First-principles data

Formula, System, Method, Cathodic limit vs. Li [V], Specific capacity for the first step of reduction by lithium [mAh/g]
4H-stannic sulfide, metal: Li, HSE06+D3, 2.27, 147